Calculated properties

C_i near the SiO2/4H-SiC(0001) and (000-1) interfaces (structure model 3), 5.4 Å into the 4H-SiC from interface 2, the C face, (000-1), of 4H-SiC against SiO2, bonded to 1 C + 2 Si at charge +2, bonded to 4 Si at charge -2
functional: HSE06
remark: one site in one model; shallow levels aren't counted; the defect moves or rebonds away from this site; its depth differs with its charge
equilibrium defect charge at E_F − E_V = 0, referenced to the 4H-SiC valence band: 2 e
thermodynamically stable charge state with the Fermi level at the 4H-SiC CBM: -2 e